Calculated properties

Compound & Space group & Method & Reflectance (450 nm) [%] & Reflectance (550 nm) [%] & Reflectance (633 nm) [%] & Reflectance (650 nm) [%] \\
\hline
ScAuSb$_2$ & Cm & DFT (r2SCAN) & 52 & 59 & 63 & 63 \\
Dy$_5$Mg$_{24}$ & I$\bar{4}$3m & DFT (r2SCAN) & 70 & 69 & 75 & 75 \\
Sc$_6$Ni$_{16}$Al$_7$ & Fm$\bar{3}$m & DFT (r2SCAN) & 50 & 54 & 60 & 61 \\
TiPd$_3$In & C2/m & DFT (r2SCAN) & 54 & 57 & 58 & 59 \\
CuAu$_5$Bi$_4$ & I4 & DFT (r2SCAN) & 67 & 74 & 75 & 75 \\
CaAgSn2Te4 & P2/m & r²SCAN+rVV10 & 48 & 42 & 40 & 40 \\
CaYPd$_2$P$_2$ & P$\bar{3}$m1 & DFT (r2SCAN) & 38 & 46 & 49 & 48 \\
CaNi$_2$Rh$_3$ & P6/mmm & DFT (r2SCAN) & 70 & 70 & 70 & 71 \\
InZr$_2$S$_4$ & P2/m & r²SCAN+rVV10 & 38 & 29 & 25 & 25 \\
Mg$_3$Ir$_2$Ga & Fd$\bar{3}$m & DFT (r2SCAN) & 52 & 54 & 56 & 56 \\
Cu$_2$NiSi & I$\bar{4}$m2 & DFT (r2SCAN) & 51 & 48 & 52 & 53 \\
Y$_4$CuS$_3$ & Cmmm & DFT (r2SCAN) & 30 & 42 & 48 & 48 \\
Y4Pt3 & R-3 & DFT (r2SCAN) & 43 & 54 & 58 & 59 \\
Mg2ZrZn6 & P6/mmm & DFT (r2SCAN) & 58 & 63 & 70 & 70 \\
CuSbS & Pnma & DFT (r2SCAN) & 44 & 41 & 40 & 40 \\
MgPd5As & P4/mmm & DFT (r2SCAN) & 57 & 60 & 63 & 63 \\
Sr$_3$Zn$_2$Sn$_3$ & Cmcm & DFT (r2SCAN) & 59 & 52 & 54 & 54 \\
SrPt3In3 & P63/m & DFT (r2SCAN) & 50 & 55 & 61 & 62 \\
Ni$_5$PdZn$_6$ & Cmmm & DFT (r2SCAN) & 45 & 58 & 61 & 61 \\
CaCu$_2$In$_2$ & C2/m & DFT (r2SCAN) & 52 & 53 & 65 & 67 \\
V$_5$MoSb$_2$ & P$\bar{4}$m2 & DFT (r2SCAN) & 61 & 61 & 64 & 64 \\
MgCo$_6$P$_4$ & P$\bar{6}$m2 & DFT (r2SCAN) & 43 & 49 & 51 & 51 \\
Hf$_2$PdSi$_2$ & Immm & DFT (r2SCAN) & 43 & 45 & 49 & 50 \\
TiNbP$_2$ & P$\bar{3}$m1 & DFT (r2SCAN) & 47 & 51 & 52 & 53 \\
La$_2$MgAu$_4$Sn$_3$ & P$\bar{4}$m2 & DFT (r2SCAN) & 50 & 52 & 51 & 51 \\
Ba2PtGe & R3m & r²SCAN+rVV10 & 33 & 42 & 57 & 58 \\
AgZn$_4$Ga$_4$ & I4/mmm & DFT (r2SCAN) & 88 & 86 & 86 & 86 \\
In$_3$Sb & Pmmm & r²SCAN+rVV10 & 83 & 84 & 84 & 84 \\
Nd$_2$Ni$_7$P$_4$ & Pmn2$_1$ & DFT (r2SCAN) & 41 & 45 & 49 & 50 \\
Rh$_2$VSn & I4/mmm & DFT (r2SCAN) & 52 & 47 & 50 & 51 \\
YIr$_2$GaB & Cmcm & DFT (r2SCAN) & 43 & 47 & 49 & 49 \\
Ca$_2$Zn$_5$Al$_3$ & P$\bar{4}$m2 & DFT (r2SCAN) & 62 & 57 & 58 & 60 \\